Calculated properties

SiS2 in I212121 was studied in DFT (r2SCAN), where its average QTAIM charge of Si equals 2.65 e and its average QTAIM charge of S equals -1.33 e.

Within DFT (r2SCAN), Zr5CoPb3 in P63/mcm is found to have an atomic volume of 22 A^3/atom.

Within r2SCAN+rVV10 shifted to the HSE06 gap, (NH$_{4}$)$_{2}$Nd$_{2}$(CO$_{3}$)(C$_{2}$O$_{4}$)$_{3}$·2H$_{2}$O in P$\bar{1}$, #2 (remark: 4f levels left out) is found to have a direct absorption onset at α = 1 μm⁻¹ of 5.41 eV, a calculated absorption onset energy minus bandgap of 0.35 eV, a direct absorption onset at α = 10 μm⁻¹ of 6.27 eV, an α$_{dir}$(589 nm) of 0.00 per μm and an ideal solar cell efficiency for a 0.5 μm thick absorber with direct absorption only of 0.0 %.

Within DFT (r2SCAN), the scandium iron cobalt carbide ScFeCo$_{2}$C in P4/mmm, #123 (remark: metallic, and in good metals electrons carry most of the heat) is found to have a bulk modulus divided by modulus of rigidity of 1.81, a longitudinal acoustic velocity of 6.52 km s⁻¹, a v$_{t}$ of 3.68 km s⁻¹, a v$_{m}$ of 4.09 km s⁻¹, a Debye temperature θ$_{D}$ of 543 K and a minimal lattice thermal conductivity (k$_{min}$) of 1.5 W/m-K.

Within DFT (r2SCAN), Cr2TiSe4 in Cm is found to have a C$_{11}$ of 108 GPa, a C$_{12}$ of 37.5 GPa, a C$_{13}$ of 46.5 GPa, a C$_{22}$ of 128 GPa, a C$_{23}$ of 43.6 GPa and a C$_{33}$ of 114 GPa.

Cs$_{2}$PoBr$_{2}$Cl$_{4}$ in I4/mmm, #139 was studied in r2SCAN+rVV10, where its average QTAIM charge of Cs equals 0.87 e, its average QTAIM charge of Po equals 1.87 e, its average QTAIM charge of Br equals -0.55 e and its average QTAIM charge of Cl equals -0.63 e.

Na6RuF12 in P-1 was studied in DFT (r2SCAN), where its hole effective mass at 4° from [10$\bar{1}$] equals 39 m_e.

the thulium copper antimonide TmCuSb$_{2}$ in P4/nmm, #129 was studied in DFT (r2SCAN), where its number of 5d electrons per thulium atom in filled states equals 2.3, its barycentre of the filled part of the Tm 5d band referenced to the Fermi energy equals -3.08 eV, its number of 3d electrons per copper atom in filled states equals 9.8, its barycentre of the filled part of the Cu 3d band referenced to the Fermi energy equals -3.29 eV, its number of 5s electrons per antimony atom in filled states equals 1.6 and its barycentre of the filled part of the Sb 5s band referenced to the Fermi energy equals -9.77 eV.

Within DFT (r2SCAN), the 193Ir Mössbauer spectrum of La2Ir4SnGe3 in P-4m2 is found to have a mean isomer shift δ with respect to metallic iridium of 0.03 mm/s.

the thallium silver scandium fluoride TlAg$_{2}$ScF$_{6}$ in R$\bar{3}$, #148 was studied in DFT (r2SCAN), where its number of 6s electrons per thallium atom in filled states equals 1.9, its VBM-referenced center of mass of the occupied Tl 6s partial DOS equals -2.27 eV, its number of 6p electrons per thallium atom in filled states equals 0.4, its VBM-referenced center of mass of the occupied Tl 6p partial DOS equals -3.62 eV, its number of 4d electrons per silver atom in filled states equals 9.9 and its VBM-referenced center of mass of the occupied Ag 4d partial DOS equals -0.52 eV.

Within DFT (r2SCAN), Hf3Zn3N in Fd-3m is found to have an absorption cross section per unit volume of a small sphere in water from 400 to 700 nm of 18 μm²/μm³ and an absorption cross section per unit volume of a small sphere in water from 700 to 1350 nm of 5.7 μm²/μm³.

Within DFT (r2SCAN), intermetallic Ta$_{4}$CrRu$_{3}$ in P4/mmm, #123 is found to have an atomic volume of 15 A^3/atom.

intermetallic Pt$_{6}$ZnAl in P4/mmm, #123 was studied in DFT (r2SCAN), where its R at λ = 450 nm equals 65 %, its R at λ = 550 nm equals 63 %, its R at λ = 633 nm equals 57 % and its R at λ = 650 nm equals 56 %.

Y$_{8}$GaTe$_{4}$S$_{3}$ in R$\bar{3}$m, #166 was studied in r2SCAN+rVV10, where its N(E$_{F}$) with SOC equals 0.26 per eV per atom.

intermetallic Zr$_{2}$Ir$_{5}$Sn in Pbam, #55 was studied in DFT (r2SCAN), where its unscreened free-electron (Drude) plasma energy equals 2.66 eV, its minimum unscreened plasma energy over polarizations equals 1.93 eV, its lowest volume plasmon energy E$_{p}$ equals 13.92 eV, its opaque-surface solar absorptance α$_{sol}$ equals 45 %, its fraction of daylight transmitted by a 10-nm-thick film equals 14 % and its width of the hyperbolic frequency range equals 0.00 eV.

intermetallic Cr$_{2}$MnAl in P4mm, #99 was studied in DFT (r2SCAN), where its ρλ along the worst axis equals 28.7 ×10⁻¹⁶ Ω m² and its spin polarization of the current equals 13 %.

C$_{10}$H$_{16}$O$_{4}$S$_{2}$ in P$\bar{1}$, #2 was studied in r2SCAN+rVV10, where its C$_{24}$ equals 1.7 GPa, its C$_{25}$ equals -0.7 GPa, its C$_{26}$ equals 0.8 GPa, its C$_{34}$ equals -6.5 GPa, its C$_{35}$ equals -6.5 GPa and its C$_{36}$ equals 4.0 GPa.

InAsS$_{4}$ in I$\bar{4}$, #82 was studied in hybrid DFT (HSE06), where its calculated band gap equals 2.9 eV.

Sr2CdTcO6 in P-1 was studied in DFT (r2SCAN), where its number of 4d electrons per cadmium atom in filled states equals 9.9, its barycentre of the filled part of the Cd 4d band referenced to the Fermi energy equals -7.94 eV, its number of 4d electrons per technetium atom in filled states equals 4.3, its barycentre of the filled part of the Tc 4d band referenced to the Fermi energy equals -5.58 eV, its number of 2p electrons per oxygen atom in filled states equals 5.1 and its barycentre of the filled part of the O 2p band referenced to the Fermi energy equals -3.58 eV.

Within r2SCAN+rVV10, the barium bismuth selenide Ba$_{2}$BiSe$_{4}$ in Pbam, #55 is found to have an absorption cross section per unit volume of a small sphere in water from 400 to 700 nm of 4.4 μm²/μm³ and an absorption cross section per unit volume of a small sphere in water from 700 to 1350 nm of 10 μm²/μm³.

Within DFT (r2SCAN), intermetallic SrLaCu$_{4}$ in Pmmm, #47 is found to have a Sr 4d PDOS at E$_{F}$ (states/eV/Sr atom) of 0.66, a La 5d PDOS at E$_{F}$ (states/eV/La atom) of 1.39, a La 4f PDOS at E$_{F}$ (states/eV/La atom) of 0.13 and a Cu 3d PDOS at E$_{F}$ (states/eV/Cu atom) of 0.079.

intermetallic Ba$_{2}$LaAu$_{6}$ in P6/mmm, #191 was studied in DFT (r2SCAN), where its width of the hyperbolic frequency range equals 0.00 eV and its mean interband ε″ (800–2500 nm) equals 19.

the strontium palladium indium germanide Sr$_{3}$PdIn$_{3}$Ge$_{2}$ in P$\bar{6}$2m, #189 was studied in DFT (r2SCAN), where its number of 4s electrons per germanium atom in filled states equals 1.5, its barycentre of the filled part of the Ge 4s band referenced to the Fermi energy equals -7.96 eV, its number of 4p electrons per germanium atom in filled states equals 3.5 and its barycentre of the filled part of the Ge 4p band referenced to the Fermi energy equals -1.70 eV.

the calcium nickel gold silicide CaNiAuSi$_{2}$ in I$\bar{4}$m2, #119 was studied in DFT (r2SCAN), where its N(E$_{F}$) with SOC equals 0.50 per eV per atom.